1. monoclinic hafnium oxide, substitutional Cd impurity at the Hf site, spin-polarized, total moment 1 μB at charge state -1 and 0 μB at charge state -2: HSE06 (remark: one charge is never the lowest (negative U); such energies were too low in their lab check) vertical luminescence energy for conduction-band electron capture, initial defect charge -1 3.32 eV, vertical photoionisation energy for electron release from charge state -2 5.54 eV